Calculated properties

crystal, system, theory, remark, Cd 3d binding energy shift with respect to the pristine bulk [eV]
zinc-blende cadmium telluride, "complex formed by a vacancy on the tellurium sublattice and interstitial hydrogen, charge -1, atom: Cd with 1 Cd at 2.77 Å and 3 Te at 2.94 to 3.25 Å, 2.2 Å from the defect", PBEsol ΔSCF on r2SCAN geometries, "such values missed their lab check, which had only other elements", -0.58